Calculated properties

formula  symmetry  system  theory  remark  DOS within ~0.4 eV of E_F [states/eV per atom]
WNbTe4  -  neutral Te-site vacancy (next to 1 Nb and 2 W) in a sheet, 36-atom simulation cell  r2SCAN  -  0.428
ZrTiS3Se  P3m1  Cl replacing S (site 2 of 3), 1 out of 12  LDA  -  0.358
SnSi3Ge4  P3m1  Ga replacing Sn, 1 out of 4  GFN1-xTB (tight binding)  -  0.130
Co2Al5  P63/mmc  -  r2SCAN  doubtful: the average over energy may be far from the value at the Fermi level itself, and can even change the other way  0.256